the gas-phase dissociative ionization e⁻ + AuF → Au⁺ + F + 2 e⁻
functional: B2GP-PLYP-D3(BJ)//ωB97X-D3(BJ)
remark: not checked against measurements
thermodynamic threshold energy at 0 K: 12.14 eV

gas-phase electron-impact dissociative ionization Ge(SH)3 + e⁻ → SH⁺ + Ge(SH)2 + 2e⁻
functional: B2GP-PLYP-D3(BJ)//ωB97X-D3(BJ)
remark: not checked against measurements
thermodynamic threshold energy at 0 K: 11.62 eV

dissociative electron ionisation of an isolated CH2FCF3 molecule giving neutral CF3CHF, H⁺ and 2 outgoing electrons, parent molecule: 1,1,1,2-tetrafluoroethane
functional: PBE0-D3(BJ)//ωB97X-D3(BJ)
thermodynamic threshold energy at 0 K: 17.77 eV

gas-phase dissociative electron attachment e⁻ + V(OMe) → V⁻ + OCH3
functional: r2SCAN-D4//ωB97X-D3(BJ)
remark: not checked against measurements
thermodynamic threshold energy at 0 K: 3.46 eV

the gas-phase dissociative ionization e⁻ + Al(NMe2) → Al + NMe2⁺ + 2 e⁻
functional: ωB97M-V//ωB97X-D3(BJ)
remark: not checked against measurements; a ground state's spin is unsure; the ion is taken intact, though it has a lower isomer
thermodynamic threshold energy at 0 K: 12.62 eV

gas-phase electron-impact dissociative ionization InH2(AsH3) + e⁻ → AsH3⁺ + InH2 + 2e⁻
functional: r2SCAN-D4//ωB97X-D3(BJ)
remark: not checked against measurements
thermodynamic threshold energy at 0 K: 10.01 eV

RhH⁻ + Cl dissociation channel of electron attachment to an isolated RhHCl molecule
functional: CCSD(T)//ωB97X-D3(BJ)
remark: not checked against measurements; spin-contaminated
thermodynamic threshold energy at 0 K: 2.24 eV

dissociative ionization of gas-phase Si2HCl5 by electron impact to give SiHCl2SiCl2⁺ + Cl + 2e⁻, parent molecule: pentachlorodisilane
functional: r2SCAN-D4//ωB97X-D3(BJ)
remark: not checked against measurements
thermodynamic threshold energy at 0 K: 12.05 eV

gas-phase dissociative ionization e⁻ + ZnH(OiPr) → Zn(OiPr)⁺ + H + 2 e⁻
functional: r2SCAN-D4//ωB97X-D3(BJ)
remark: not checked against measurements
thermodynamic threshold energy at 0 K: 11.45 eV

the gas-phase dissociative electron attachment e⁻ + GeH(GeH3) → GeH + GeH3⁻
functional: B2GP-PLYP-D3(BJ)//ωB97X-D3(BJ)
remark: not checked against measurements
thermodynamic threshold energy at 0 K: 0.85 eV

IrF2Cl⁻ + Cl dissociation channel of electron attachment to an isolated IrF2Cl2 molecule
functional: ωB97M-V//ωB97X-D3(BJ)
remark: not checked against measurements; a ground state's spin is unsure
thermodynamic threshold energy at 0 K: -0.79 eV

dissociative electron ionisation of an isolated Si2H5Cl molecule giving neutral SiH3SiHCl, H⁺ and 2 outgoing electrons, parent molecule: chlorodisilane
functional: ωB97M-V//ωB97X-D3(BJ)
remark: not checked against measurements
thermodynamic threshold energy at 0 K: 17.22 eV

dissociative ionization of gas-phase Ga(O)H by electron impact to give GaO⁺ + H + 2e⁻
functional: PBE0-D3(BJ)//ωB97X-D3(BJ)
remark: not checked against measurements
thermodynamic threshold energy at 0 K: 12.63 eV

dissociative electron ionisation of an isolated NH2F molecule giving neutral NHF, H⁺ and 2 outgoing electrons
functional: r2SCAN-D4//ωB97X-D3(BJ)
remark: not checked against measurements
thermodynamic threshold energy at 0 K: 17.21 eV

gas-phase dissociative electron attachment e⁻ + SnMe(NMe2)2 → Sn(NMe2)2 + CH3⁻
functional: ωB97M-V//ωB97X-D3(BJ)
remark: not checked against measurements
thermodynamic threshold energy at 0 K: 0.90 eV

NCO⁻ formation from gaseous SiH(NCO) by electron-induced ion-pair dissociation, leaving SiH⁺
functional: r2SCAN-D4//ωB97X-D3(BJ)
remark: not checked against measurements
thermodynamic threshold energy at 0 K: 9.46 eV

the gas-phase dissociative ionization e⁻ + HfH3Cl → HfH3⁺ + Cl + 2 e⁻
functional: CCSD(T)//ωB97X-D3(BJ)
remark: not checked against measurements
thermodynamic threshold energy at 0 K: 12.91 eV

dissociative electron ionisation of an isolated TiCl4(PH3) molecule into TiCl4⁺, neutral PH3 and 2 outgoing electrons
functional: B2GP-PLYP-D3(BJ)//ωB97X-D3(BJ)
remark: not checked against measurements
thermodynamic threshold energy at 0 K: 11.53 eV

gas-phase dissociative ionization e⁻ + Ru(CO)3(py) → Ru(CO)2(py)⁺ + CO + 2 e⁻, py: pyridine
functional: ωB97M-V//ωB97X-D3(BJ)
remark: not checked against measurements; far from the other functionals
thermodynamic threshold energy at 0 K: 7.58 eV

electron-induced dipolar dissociation of gaseous HfCl3I into I⁻ and HfCl3⁺
functional: ωB97M-V//ωB97X-D3(BJ)
remark: not checked against measurements
thermodynamic threshold energy at 0 K: 8.45 eV

NiO⁻ + F dissociation channel of electron attachment to an isolated NiOF molecule
functional: r2SCAN-D4//ωB97X-D3(BJ)
remark: not checked against measurements; a ground state's spin is unsure
thermodynamic threshold energy at 0 K: 3.23 eV

dissociative ionization of gas-phase CHF2 by electron impact to give CF2⁺ + H + 2e⁻
functional: ωB97M-V//ωB97X-D3(BJ)
remark: not checked against measurements
thermodynamic threshold energy at 0 K: 14.01 eV

dissociative electron ionisation of an isolated MoOS2 molecule giving neutral MoS2, O⁺ and 2 outgoing electrons
functional: r2SCAN-D4//ωB97X-D3(BJ)
remark: not checked against measurements
thermodynamic threshold energy at 0 K: 19.72 eV

the gas-phase dissociative electron attachment e⁻ + (SiMe2O)3 → C6H17O3Si3 (SMILES [CH2][Si]1(C)O[Si](C)(C)O[Si](C)(C)O1) + H⁻, parent molecule: hexamethylcyclotrisiloxane
functional: PBE0-D3(BJ)//ωB97X-D3(BJ)
remark: not checked against measurements
thermodynamic threshold energy at 0 K: 3.63 eV

gas-phase dissociative electron attachment e⁻ + InEt2 → InEt⁻ + C2H5
functional: ωB97M-V//ωB97X-D3(BJ)
remark: not checked against measurements
thermodynamic threshold energy at 0 K: 0.76 eV

gas-phase dissociative electron attachment e⁻ + ZrF(NMe2)2 → ZrF(NMe2) + NMe2⁻
functional: ωB97M-V//ωB97X-D3(BJ)
remark: not checked against measurements; a ground state's spin is unsure
thermodynamic threshold energy at 0 K: 3.60 eV

gas-phase electron-impact dissociative ionization RhF(OH) + e⁻ → OH⁺ + RhF + 2e⁻
functional: CCSD(T)//ωB97X-D3(BJ)
remark: not checked against measurements
thermodynamic threshold energy at 0 K: 16.42 eV

gas-phase electron-impact dissociative ionization GaCl2(AsH3) + e⁻ → AsH3⁺ + GaCl2 + 2e⁻
functional: CCSD(T)//ωB97X-D3(BJ)
remark: not checked against measurements
thermodynamic threshold energy at 0 K: 10.02 eV

gas-phase dissociative electron attachment e⁻ + MoO(acac)2 → MoO(acac) + acac⁻, acac: acetylacetonato
functional: B2GP-PLYP-D3(BJ)//ωB97X-D3(BJ)
remark: not checked against measurements; a ground state's spin is unsure
thermodynamic threshold energy at 0 K: 1.70 eV

electron-induced dipolar dissociation of gaseous IrO2Cl2 into Cl⁻ and IrO2Cl⁺
functional: ωB97M-V//ωB97X-D3(BJ)
remark: not checked against measurements
thermodynamic threshold energy at 0 K: 8.25 eV

gas-phase dissociative ionization e⁻ + MoO2(NMe2)2 → MoO2(NMe2) + NMe2⁺ + 2 e⁻
functional: r2SCAN-D4//ωB97X-D3(BJ)
remark: not checked against measurements; a ground state's spin is unsure; the ion is taken intact, though it has a lower isomer
thermodynamic threshold energy at 0 K: 11.88 eV

TaCl2⁻ + Cl dissociation channel of electron attachment to an isolated TaCl3 molecule
functional: PBE0-D3(BJ)//ωB97X-D3(BJ)
remark: not checked against measurements; a ground state's spin is unsure
thermodynamic threshold energy at 0 K: 3.41 eV